[r²SCAN] NiSr3H2O3 (space group P4/mmm, no. 123): volume per atom = 13 Å³ per atom